First-principles data

crystal & space group & case & theory & remark & result \\
\hline
tetragonal TiCoNiCu(110) surface & No. 99 & 4.2 Å thick & r2SCAN meta-GGA & doubtful & magnetic moment 0.21 μB per atom \\
B2 IrAl & No. 221 & vanadium-on-Ir substitution, 1 out of 16 & HSE06 hybrid DFT & - & substitution energy E$_{sub}$ 0.60 eV \\
trigonal ordered Sc$_{0.5}$In$_{0.5}$N & No. 156 & - & r2SCAN meta-GGA & - & hole effective mass (harmonic mean over directions) 0.557 m_e \\
WReS2Se2 & Cm & sheet, 1 layer & rev-vdW-DF2 & - & freestanding-film absorptance A(589 nm) 4.663 %; freestanding-film absorptance A(193 nm) 14.83 % \\
tetragonal V$_4$Ru$_4$Ir$_5$ & No. 87 & - & GGA-PBEsol & - & average volume per atom 13.5 A^3/atom \\
VW4Si3 & I4/mcm & - & HISS & - & average DOS within approximately ±0.4 eV of the Fermi level 0.362 states/eV per atom \\
monoclinic Mo$_2$S$_2$SeTe & No. 6 & ultrathin sheet, 3-layer stack & DFT-LDA & - & calculated bandgap energy 0.23 eV \\
rhombohedral Fe$_3$Ni$_5$ & No. 160 & - & GGA-PBEsol & - & average DOS within approximately ±0.4 eV of the Fermi level 1.300 states/eV per atom; spin polarization near the Fermi level -37.58 %; largest local magnetic moment (spin contribution) 2.458 Bohr magnetons \\
ZrSc2RhCu2Al3 & Amm2 & - & BLYP & - & average DOS within approximately ±0.4 eV of the Fermi level 0.702 states/eV per atom \\
tetragonal K$_2$HgSnSe$_4$ & No. 121 & neutral Se vacancy ($\mathrm{V_{Se}}$), 32-atom supercell, referenced to the pure elements & DFT-LDA & doubtful: it includes the strain energy of another functional's geometry & formation energy 1.26 eV \\
rock-salt NpN(001) surface & - & 4.8 Å thick & r2SCAN meta-GGA & - & magnetic moment 1.94 μB per atom \\
rhombohedral Sr$_2$ScBiO$_6$(11$\bar{2}$0) surface & No. 148 & 11.6 Å thick & r2SCAN meta-GGA & - & E$_{vac}$ − E$_{CBM}$ 4.55 eV \\
monoclinic Ta$_2$W$_5$ & No. 12 & - & PET-OMAD-S (machine-learned potential) & - & average volume per atom 16.2 A^3/atom \\
cubic Laves phase NbCo$_2$ & - & Pb-on-Nb substitution ($\mathrm{Pb_{Nb}}$), 1 out of 8 & r2SCAN meta-GGA & - & substitution energy E$_{sub}$ 1.57 eV \\
K2AuI5 & C2/m & - & r²SCAN+rVV10 & doubtful & hole effective mass (harmonic mean over directions) 0.238 m_e \\
Ti3MoRh2 & P4/mmm & (110) surface, 6.6 Å film & HSE12s & - & electron work function 4.37 eV \\
Al4Zr2C5 & C2/m & Li substituting for Al (site 2 of 2), 1 in 12 & r²SCAN+rVV10 & - & substitution energy E$_{sub}$ 2.83 eV \\
tetragonal ScHfTaO$_6$(100) surface & No. 102 & 9.6 Å thick & DFT-LDA & - & E$_{vac}$ − E$_{CBM}$ 4.39 eV \\
alpha-FeMoO4 & - & bismuth dopant on an iron site (Bi_Fe) (site 1 of 2), 1/4 substitution & r2SCAN meta-GGA & - & unit-cell edge length a 10.07 Å; unit-cell edge length b 8.752 Å; unit-cell edge length c 7.841 Å; average distance from the dopant site to its 6 nearest neighbors 2.272 Å; ΔV$_{atom}$/V$_{atom}$ 6.766 % \\
NbPd7 & I4/mmm & (100) surface, 7.8 Å film & HSE06 hybrid DFT & - & electron work function 4.78 eV \\
W2Fe3Si & P63/mmc & - & HSE06 hybrid DFT & - & average DOS within approximately ±0.4 eV of the Fermi level 0.206 states/eV per atom; spin polarization near the Fermi level 6.10 %; largest local magnetic moment (spin contribution) 2.810 Bohr magnetons \\
Ga8PAs4Sb3 & Cm & neutral Sb vacancy (site 3 of 3), 32-atom cell, from the pure elements & MACE-MPA-0+D3(BJ) (machine-learned potential) & - & formation energy 2.08 eV \\
trigonal Mg$_2$Al$_2$S$_3$Te$_2$ & No. 164 & ultrathin sheet, number of layers: 1 & DFT-LDA & - & formation energy per atom -1.03 eV/atom \\
monoclinic Au$_8$CuGe$_2$ & No. 12 & neutral Cu self-interstitial ($\mathrm{Cu_{i}}$), 33-atom supercell & r²SCAN+SOC & doubtful: the cells may differ in a second way, such as a distortion that only some of them made, so their differences needn't come from the stated change & average DOS within approximately ±0.4 eV of the Fermi level 0.302 states/eV per atom \\
LiAgCdGeSe3Te & P1 & - & GGA-PBEsol & - & calculated bandgap energy 0.43 eV \\
orthorhombic CoCuIn & No. 63 & Au-on-Co substitution ($\mathrm{Au_{Co}}$), 1 out of 8 & HSE12s & - & average DOS within approximately ±0.4 eV of the Fermi level 0.239 states/eV per atom; spin polarization near the Fermi level -1.79 %; total spin moment m$_s$ of the cell 1.846 Bohr magnetons; largest local magnetic moment (spin contribution) 2.032 Bohr magnetons \\
trigonal HgGaTeI & No. 156 & ultrathin sheet, 3-layer stack & optB88-vdW & - & electron band mass 0.12 m_e \\
tetragonal Ta$_3$Cr & No. 123 & neutral Ta antisite on the Cr site ($\mathrm{Ta_{Cr}}$), 32-atom supercell, Cr-rich conditions & r2SCAN meta-GGA & - & formation energy 0.09 eV \\
tetragonal W$_2$IrRh(100) surface & No. 139 & 5.8 Å thick & HSEsol & - & average DOS within approximately ±0.2 eV of the Fermi level 0.698 states/eV per atom \\
monoclinic IrBr$_3$ & No. 12 & - & RS-DDH+SOC & - & calculated bandgap energy 2.96 eV \\
monoclinic In$_2$Al$_5$GaB$_2$P$_{10}$ & No. 8 & - & GGA-PBEsol & doubtful: the gap is so narrow that the bands may be inverted & electron band mass 0.18 m_e \\
monoclinic InSb$_3$STe$_5$ & No. 8 & ultrathin sheet, 2-layer stack & HISS & - & calculated bandgap energy 0.80 eV \\